non-crystalline Si84C9O7 (2.411 g/cm3) was studied in r2SCAN with HSE06's shift (remark: a learned potential made the glass; this method failed a lab check: refractive index), where its n (λ = 633 nm) equals 3.992.
amorphous Sn64Ga27Zn9 oxide was studied in r2SCAN with HSE06's shift (remark: a learned potential made the glass), where its n (λ = 633 nm) equals 2.035.